DFT results

Compound; Space group; Case; Theory; Remark; Surface energy [J/m²]
Ca2YAg (110) surface; P4mm, tetragonal; 10.3 Å film; HSE06; doubtful: it includes the strain energy of another functional's geometry; 0.61
PdSnS (010) surface; Pca21, orthorhombic; 6.1 Å film; PET-MAD-S 1.6 (machine-learned potential); -; 0.91
orthorhombic perovskite yttrium indium oxide (100) surface; -; 8.7 Å film; r2SCAN+rVV10; -; 1.61
TiNb2Ga4 (101) surface; I4/mmm, tetragonal; 8.4 Å film; PBEsol; -; 1.78
Mn2ZrWO8 (010) surface; Cmmm, orthorhombic; 10.5 Å film; HISS; "not the ground state; doubtful: it includes the strain energy of another functional's geometry"; 0.29
ScZr5Rh6; Cmmm; (010) surface, 6.9 Å film; PBEsol; -; 1.69
Pt3In (0001) surface; P63/mmc, hexagonal; 11.5 Å film; OFR2; doubtful: it includes the strain energy of another functional's geometry; 1.48
PdNi5 (10-10) surface; P-3m1, trigonal; 6.6 Å film; SevenNet-0 (machine-learned potential); -; 1.68
V2RhPd2 (001) surface; I4/mmm, tetragonal; 9.4 Å film; vdW-DF3-opt1; -; 1.55
CrPt (101) surface; P4/mmm, tetragonal; 10.8 Å film; MACE-MPA-0 (machine-learned potential); not the ground state; 1.71
K2SrCd2O4 (010) surface; C2/m, monoclinic; 3.7 Å film; LDA; doubtful: it includes the strain energy of another functional's geometry; 0.62
Y3Se2 (10-11) surface; R-3c, rhombohedral; 14.2 Å film; HSE06; doubtful: it includes the strain energy of another functional's geometry; 0.82
Ag4Al3; R3m; (11-20) surface, 5.8 Å film; HSE06; doubtful: it includes the strain energy of another functional's geometry; 0.90
IrAu2Zn5; I4/mmm; (100) surface, 6.0 Å film; SOGGA; doubtful: it includes the strain energy of another functional's geometry; 1.47
Rh4InSn6 (001) surface; I-42m, tetragonal; 9.7 Å film; MACE-MPA-0 (machine-learned potential); -; 0.84
KZrSe2F (010) surface; P21/m, monoclinic; 3.8 Å film; HISS; doubtful: it includes the strain energy of another functional's geometry; 0.39
BaCuO2 (barium cuprate); P3121, trigonal; (10-10) surface, 6.5 Å film; PBEsol; -; 0.67
Ba4AsP; P4/mmm; (101) surface, 13.2 Å film; MACE-MPA-0 (machine-learned potential); -; 0.21
Pd3In2As; Cmc21; (100) surface, 5.8 Å film; BEEF-vdW; doubtful: it includes the strain energy of another functional's geometry; 0.81
Sc2WBiO8 (010) surface; Cmmm, orthorhombic; 10.3 Å film; PBEsol; -; 0.57
RuCoGaGe; F-43m; (110) surface, 10.4 Å film; PBEsol; -; 1.34
Rh5Zn4Si (101) surface; P4/mmm, tetragonal; 11.6 Å film; PET-MAD-S 1.6 (machine-learned potential); -; 2.14
Ru2NiCu (110) surface; P4/mmm, tetragonal; 3.6 Å film; SevenNet-l3i5 (machine-learned potential); -; 1.58
KRh2P2; I4/mmm; (101) surface, 7.4 Å film; PBEsol; -; 1.14
Sr2Sb2Te (101) surface; I4/mmm, tetragonal; 16.6 Å film; SevenNet-l3i5 (machine-learned potential); -; 0.19
Sc2Zn (100) surface; Pnma, orthorhombic; 12.3 Å film; PET-OMAD-S (machine-learned potential); -; 1.45
Cu8Si (100) surface; I4/mmm, tetragonal; 15.0 Å film; LDA; doubtful: it includes the strain energy of another functional's geometry; 2.31
VCr2 (001) surface; I4/mmm, tetragonal; 8.6 Å film; PBEsol; -; 3.83
MgScCu2Ga2 (11-20) surface; P-3m1, trigonal; 8.5 Å film; PBEsol; -; 1.49
AgCu3; P4/nmm; (100) surface, 8.2 Å film; MACE-MPA-0 (machine-learned potential); -; 1.20
Hf3RuCu2 (101) surface; P4/mmm, tetragonal; 9.1 Å film; PET-OMAD-S (machine-learned potential); -; 2.04
BiMnSe3 (100) surface; P21/m, monoclinic; 12.0 Å film; r2SCAN; doubtful: it includes the strain energy of another functional's geometry; 0.15